Task: estimate the r²SCAN result for Ti2ON (No. 123).
Answer: ħω_p (intraband, unscreened) 6.61 eV, energy of the lowest-lying plasmon 3.75 eV, width of the transparency window above the plasmon 0.00 eV, plasmonic quality factor −ε_1/ε_2 at 633 nm 3.6, α_s (opaque sample) 15 % and daylight transmission at 10 nm thickness 51 %

Q: What does r²SCAN give for Sc4Au2In5 (No. 10)?
A: The ħω_p (intraband, unscreened) is 3.84 eV, the minimum unscreened plasma energy over polarizations is 2.85 eV, the energy of the lowest-lying plasmon is 12.50 eV, the plasmonic quality factor −ε_1/ε_2 at 633 nm is 0.19, the α_s (opaque sample) is 40 % and the daylight transmission at 10 nm thickness is 27 %.

Task: estimate the r²SCAN result for Mg3ZrPd12 (No. 123).
Answer: ħω_p (intraband, unscreened) 4.17 eV, minimum unscreened plasma energy over polarizations 3.35 eV, α_s (opaque sample) 38 %, daylight transmission at 10 nm thickness 18 %, hyperbolic window width 0.00 eV and average interband dielectric loss factor ε″ over the 800–2500 nm band 34

Q: What does r²SCAN+rVV10 give for Ca2P (Fm-3m)?
A: The ħω_p (intraband, unscreened) is 3.41 eV, the energy of the lowest-lying plasmon is 1.18 eV, the onset of interband transitions is 1.41 eV, the width of the transparency window above the plasmon is 0.24 eV, the α_s (opaque sample) is 69 % and the daylight transmission at 10 nm thickness is 69 %.

Q: What does r²SCAN give for Pd7Bi (No. 225)?
A: The ħω_p (intraband, unscreened) is 3.07 eV, the plasmonic quality factor −ε_1/ε_2 at 633 nm is 0.46, the α_s (opaque sample) is 34 %, the daylight transmission at 10 nm thickness is 21 % and the average interband dielectric loss factor ε″ over the 800–2500 nm band is 58.

Q: What does r²SCAN give for NbV2Fe3 (No. 123)?
A: The ħω_p (intraband, unscreened) is 4.57 eV, the minimum unscreened plasma energy over polarizations is 3.27 eV, the energy of the lowest-lying plasmon is 16.71 eV, the plasmonic quality factor −ε_1/ε_2 at 633 nm is 0.04, the α_s (opaque sample) is 39 % and the daylight transmission at 10 nm thickness is 23 %.

Task: estimate the r²SCAN result for YIr2Sn2 (No. 129).
Answer: ħω_p (intraband, unscreened) 3.73 eV, minimum unscreened plasma energy over polarizations 2.50 eV, energy of the lowest-lying plasmon 16.95 eV, α_s (opaque sample) 45 %, daylight transmission at 10 nm thickness 29 % and hyperbolic window width 0.00 eV

Q: What does r²SCAN give for Zr3GeN (No. 63)?
A: The ħω_p (intraband, unscreened) is 3.25 eV, the minimum unscreened plasma energy over polarizations is 2.24 eV, the energy of the lowest-lying plasmon is 17.97 eV, the α_s (opaque sample) is 47 %, the daylight transmission at 10 nm thickness is 28 % and the hyperbolic window width is 0.00 eV.

Q: What does r²SCAN give for Y4RuIn2 (No. 12)?
A: The ħω_p (intraband, unscreened) is 2.78 eV, the minimum unscreened plasma energy over polarizations is 2.52 eV, the energy of the lowest-lying plasmon is 12.19 eV, the plasmonic quality factor −ε_1/ε_2 at 633 nm is 0.10, the α_s (opaque sample) is 45 % and the daylight transmission at 10 nm thickness is 29 %.

Q: What does r²SCAN give for NbMnPd2 (No. 123)?
A: The ħω_p (intraband, unscreened) is 4.19 eV, the minimum unscreened plasma energy over polarizations is 3.89 eV, the energy of the lowest-lying plasmon is 10.87 eV, the α_s (opaque sample) is 42 %, the daylight transmission at 10 nm thickness is 11 % and the hyperbolic window width is 0.00 eV.

Task: estimate the r²SCAN result for HfCr4Al (F-43m).
Answer: ħω_p (intraband, unscreened) 2.10 eV, energy of the lowest-lying plasmon 17.93 eV, α_s (opaque sample) 43 %, daylight transmission at 10 nm thickness 19 % and average interband dielectric loss factor ε″ over the 800–2500 nm band 39

Q: What does r²SCAN give for IrPtB (No. 43)?
A: The ħω_p (intraband, unscreened) is 3.93 eV, the minimum unscreened plasma energy over polarizations is 2.75 eV, the plasmonic quality factor −ε_1/ε_2 at 633 nm is 0.06, the α_s (opaque sample) is 40 %, the daylight transmission at 10 nm thickness is 25 % and the hyperbolic window width is 0.00 eV.

Task: estimate the r²SCAN result for FeIr3Al2 (No. 123).
Answer: ħω_p (intraband, unscreened) 4.28 eV, minimum unscreened plasma energy over polarizations 3.07 eV, energy of the lowest-lying plasmon 20.93 eV, α_s (opaque sample) 48 %, daylight transmission at 10 nm thickness 24 % and hyperbolic window width 0.00 eV

Task: estimate the r²SCAN result for Y4Ru2Au (No. 166).
Answer: ħω_p (intraband, unscreened) 3.27 eV, minimum unscreened plasma energy over polarizations 2.98 eV, energy of the lowest-lying plasmon 11.34 eV, plasmonic quality factor −ε_1/ε_2 at 633 nm 0.31, α_s (opaque sample) 42 % and daylight transmission at 10 nm thickness 27 %

Q: What does r²SCAN give for Sc2IrSi3 (No. 8)?
A: The ħω_p (intraband, unscreened) is 3.53 eV, the minimum unscreened plasma energy over polarizations is 2.96 eV, the energy of the lowest-lying plasmon is 18.33 eV, the plasmonic quality factor −ε_1/ε_2 at 633 nm is 0.02, the α_s (opaque sample) is 42 % and the daylight transmission at 10 nm thickness is 22 %.

Q: What does r²SCAN give for LaYAl2 (Amm2)?
A: The ħω_p (intraband, unscreened) is 2.27 eV, the minimum unscreened plasma energy over polarizations is 2.06 eV, the energy of the lowest-lying plasmon is 12.22 eV, the α_s (opaque sample) is 47 %, the daylight transmission at 10 nm thickness is 28 % and the hyperbolic window width is 0.00 eV.